First-principles data

Calculations on substitutional As on the Al site near the interface of Al₂O₃ on cation-terminated In₀.₅Ga₀.₅As(001) (5.8 Å into the amorphous Al2O3 from interface 1, the upper cation-terminated (001) face of In0.5Ga0.5As against Al2O3, at a site bonded to 5 O) with HISS (remark: one site in one model; one charge is only metastable; the same calculation in HSE06 missed its lab check) yield a thermodynamic charge-state transition energy (+2/+1) from the valence band top of In₀.₅Ga₀.₅As of 1.19 eV.